Calculated properties

α-AlF3(01-12) at its fivefold site, top Al atom (originally bonded to 5 F) carrying 2 CH3COO (the surface has 2 F fewer), 1.92 nm² cell by r2SCAN+rVV10 (remark: a state may be metastable) -> Bader charge of the Al atom 2.65 e, total Bader charge of the ligands -1.68 e, outward displacement of the Al atom 0.22 Å, length of the Al atom's shortest bond to the surface 1.78 Å, number of the Al atom's remaining bonds to the surface 4